Computed values

Zn(acac)2 adsorbed on α-cristobalite SiO2(101) with 4.9 single silanols per nm², molecular adsorption, coverage 0.61 nm⁻² | r²SCAN+rVV10 | d_min(H···O) for O-H···O hydrogen bonds donated by the surface 1.65 Å | largest Δr(C–O) upon adsorption 0.022 Å | largest Δr(Zn–O) upon adsorption 0.017 Å | largest adsorption-induced change in C-C bond length -0.011 Å